| Crystal | System | Method | Remark | Intensity-weighted band center in the harmonic approximation [cm-1] |
|---|---|---|---|---|
| H-terminated Si(100)-(2×1) (one H per dimer atom) | band of the antisymmetric deformation of CH3 bonded to N (8 modes per cell) at the reacting site after the step Si-H* + HfCp(NMe2)3 → Si-Hf(C5H5)(NMe2)2* + HNMe2, in-plane cell area of 1.2 nm² | rev-vdW-DF2 | the product may have lower forms | 1429 |